First-principles data

When SrSbPO6 (P312) is calculated with r2SCAN (remark: without LO-TO splitting), the highest phonon wavenumber at q = 0 (without LO–TO splitting) is 764 cm⁻¹.
When AgBaGa (P4/nmm, no. 129) is calculated with PBEsol+D3(BJ), the density of states N(E) averaged over approximately EF ± 0.2 eV is 0.826 states/eV per atom.
When platinum dialuminide (Pnnm, no. 58) (keeping the PtSi2 lattice) is calculated with r2SCAN, the mean nearest-neighbour (NN) spacing is 2.407 Å and the average distance from the Al site to its 6 nearest neighbors is 2.591 Å.
We ran WC on ordered MgSe0.25Te0.75 (Cmmm, no. 65) and found that its mean atomic volume is 24.9 Å3/atom.